Calculated properties

[DFT (r2SCAN)] hcp Ru (11-21)[1-100] symmetric tilt grain boundary containing S, substitutional solute on the Ru sublattice at the boundary plane, 0.84 nm²/solute (remark: this method missed its lab check): segregation energy relative to a substitutional site in bulk Ru (negative = favorable segregation) = -1.17 eV